First-principles data

* Sr2CaF6 (P-3m1): DFT-LDA lowest zone-centre optic mode frequency (negative when imaginary) 85.00 1/cm, average ε$_{∞}$ 2.345